[r2SCAN] Bi2CaS4 [R-3m, no. 166]: ΔHf = -0.98 eV atom⁻¹
[r2SCAN] Cu2F2O [Fddd, no. 70]: maximum on-site magnetic moment = 0.67 μ_B, spontaneous magnetization = 0.00 T, energy of the lowest non-ferromagnetic order relative to the ferromagnetic state = -18 meV per magnetic atom
[r²SCAN+U+rVV10] CoThI6 [P-31c]: density = 5.42 g/cm3, decomposition energy (negative if stable) = 35 meV per atom
[vdW-DF3-opt2] PdSSe [P2_1/c, no. 14]: computed offset of the lowest direct gap above the band gap Eg in a free-standing single layer = 0.18 eV, ionisation energy of a free-standing layer = 5.71 eV, ΔE_vac across an isolated layer = 0.00 eV, computed ΔEg (free-standing 1L − bulk) = 0.86 eV, isolated-layer net areal moment density m/A = 0 μB per nm²
[vdW-DF-cx] Br7F3Nb2 [C2, no. 5]: volume = 29.1 Å³ per atom
[PBE] Cr2F5K [P4/mmm, no. 123]: maximum on-site magnetic moment = 2.68 μ_B, spontaneous magnetization = 0.00 T, energy of the lowest non-ferromagnetic order relative to the ferromagnetic state = -247 meV per magnetic atom
[r2SCAN] Co2FeMg [Fm-3m, no. 225]: volume = 12.2 Å³ per atom
[r²SCAN+rVV10] Bi4Br2Os [C2/m, no. 12]: volume = 31.8 Å³ per atom
[r²SCAN+U] Rb2NiF5 [P4/mmm]: magnetic moment = 0.00 Bohr magnetons per atom
[r2SCAN] S3SnTa [Pma2, no. 28]: maximum on-site magnetic moment = 0.12 μ_B, spontaneous magnetization = 0.01 T, abs(P(EF)) = 16 %, energy of the lowest non-ferromagnetic order relative to the ferromagnetic state = 3 meV per magnetic atom
[PBE0] Co2O(PO4) [C2/c]: computed smallest direct gap = 3.13 eV, density = 4.40 g/cm3
[r²SCAN+rVV10] Ge2InSn2Te [P-3m1, no. 164]: ΔHf = -0.13 eV atom⁻¹